DFT results

ordered Si0.625Ge0.375 (P-43m), -2.25% uniaxial strain along [110] by SevenNet-0 (machine-learned potential) → lowest optical phonon at the zone centre (negative if imaginary) 118.0 cm⁻¹
tetragonal barium metatitanate, at 4 GPa by PET-OMAD-S (machine-learned potential) → lowest optical phonon at the zone centre (negative if imaginary) -93.20 cm⁻¹
alpha-sodium cobalt oxide, +3% uniaxial strain along [1-100] by GGA-PBEsol → lowest optical phonon at the zone centre (negative if imaginary) 193.1 cm⁻¹
CdZnTe2 (P-4m2) by GGA-PBE → lowest optical phonon at the zone centre (negative if imaginary) 45.91 cm⁻¹
ordered InSe0.5S0.5, two-dimensional (2D) nanosheet, +2.4% biaxial strain in its plane by PET-OMat-S (machine-learned potential) → lowest optical phonon at the zone centre (negative if imaginary) 39.39 cm⁻¹
AlGa2N3 (Imm2), +1.5% biaxial strain in the (001) plane, other dimensions held by GGA-PBEsol → lowest optical phonon at the zone centre (negative if imaginary) 174.8 cm⁻¹, mean electronic relative permittivity 5.569, long-wavelength refractive index (mean over directions) 2.360
spinel CdIn2O4 (Fd-3m) by GGA-PBE → lowest optical phonon at the zone centre (negative if imaginary) 83.05 cm⁻¹
NbNiSi (F-43m) by PET-OMat-S (machine-learned potential) → lowest optical phonon at the zone centre (negative if imaginary) 245.9 cm⁻¹
Li2CdSb (Fm-3m) by PET-MAD-S 1.6 (machine-learned potential) → lowest optical phonon at the zone centre (negative if imaginary) 63.33 cm⁻¹
δ′-niobium(III) nitride (P6_3/mmc), +3% uniaxial strain along [0001] by MACE-MPA-0 (machine-learned potential) → lowest optical phonon at the zone centre (negative if imaginary) 175.5 cm⁻¹
Sr2TiPbO6 (P4/mmm) by GGA-PBE → lowest optical phonon at the zone centre (negative if imaginary) -263.7 cm⁻¹
Mg3ZnSi2O8 (Pmc2_1) by rigid-ion Morse (force field) → lowest optical phonon at the zone centre (negative if imaginary) 48.20 cm⁻¹
berndtite (stannic sulfide) (P-3m1), +3.6% shear strain between [1-100] and [0001] by PET-OMat-S+D3(BJ) (machine-learned potential) → lowest optical phonon at the zone centre (negative if imaginary) 197.2 cm⁻¹
ordered Ge0.5Si0.5O2 (Cmmm), +1% uniaxial strain along [001] by PET-OMat-S (machine-learned potential) → lowest optical phonon at the zone centre (negative if imaginary) 155.1 cm⁻¹
ordered CdS0.5Se0.5 (P3m1), at 1.5 GPa by SevenNet-l3i5 (machine-learned potential) → lowest optical phonon at the zone centre (negative if imaginary) 35.42 cm⁻¹
Hf2ZrTiSe8 (P-42m) by MACE-MPA-0 (machine-learned potential) → lowest optical phonon at the zone centre (negative if imaginary) 52.27 cm⁻¹
cubic strontium dichloride by GGA-PBEsol → lowest optical phonon at the zone centre (negative if imaginary) 140.9 cm⁻¹, mean electronic relative permittivity 3.017, long-wavelength refractive index (mean over directions) 1.737, birefringence (extraordinary less ordinary index) 0.000; vs expt.: electronic permittivity = 2.72 (fluorite), refractive index = 1.6
CaAgAs (P6_3/mmc) by r²SCAN → lowest optical phonon at the zone centre (negative if imaginary) -27.06 cm⁻¹
rutile titanium(IV) oxide (P4_2/mnm), +0.5% biaxial strain in the (001) plane by r²SCAN (remark: doubtful: two programs disagree under PBEsol) → lowest optical phonon at the zone centre (negative if imaginary) 65.34 cm⁻¹
In3GaN4 (P3m1) by r²SCAN → lowest optical phonon at the zone centre (negative if imaginary) 65.80 cm⁻¹
SnSi3 (Fmm2), +3% uniaxial strain along [001], other dimensions held by GFN1-xTB (tight binding) → lowest optical phonon at the zone centre (negative if imaginary) 84.76 cm⁻¹
Pb2Bi2Te5 (P-3m1) by LDA → lowest optical phonon at the zone centre (negative if imaginary) 29.01 cm⁻¹
Co5Cu (P-6m2) by MEAM (force field) → lowest optical phonon at the zone centre (negative if imaginary) 68.85 cm⁻¹
ordered HgS0.25Se0.75 (Cm) by Stillinger-Weber (force field) → lowest optical phonon at the zone centre (negative if imaginary) 47.06 cm⁻¹
GeS (germanium(II) sulfide), two-dimensional (2D) nanosheet, +0.5% biaxial strain in its plane by GGA-PBE → lowest optical phonon at the zone centre (negative if imaginary) 87.17 cm⁻¹
ThO2 (thorium(IV) oxide) (I4_1/amd) by r²SCAN → lowest optical phonon at the zone centre (negative if imaginary) 96.63 cm⁻¹, mean electronic relative permittivity 3.600, long-wavelength refractive index (mean over directions) 1.897, birefringence (extraordinary less ordinary index) 0.058; vs expt.: ThO2 (Fm-3m): electronic permittivity = 4.3 (square of refractive index above lattice frequencies); ThO2 (thorianite, Fm-3m): refractive index = 2.2 (at 589 nm)
cristobalite-type germanium(IV) oxide (P4_12_12) by LDA → lowest optical phonon at the zone centre (negative if imaginary) 84.56 cm⁻¹
2H-carborundum (P6_3mc), +1.5% biaxial strain in the (0001) plane by GGA-PBE → lowest optical phonon at the zone centre (negative if imaginary) 255.8 cm⁻¹
Cs2SnCdCl6 (P4/mmm) by LDA → lowest optical phonon at the zone centre (negative if imaginary) 33.16 cm⁻¹
Co2PtNi (P4/mmm) by EAM (force field) → lowest optical phonon at the zone centre (negative if imaginary) 150.5 cm⁻¹
L10 MnGa (P4/mmm) by GGA-PBEsol → lowest optical phonon at the zone centre (negative if imaginary) 195.4 cm⁻¹
Ta2ZrN3 (P-62m) by GGA-PBE → lowest optical phonon at the zone centre (negative if imaginary) 162.5 cm⁻¹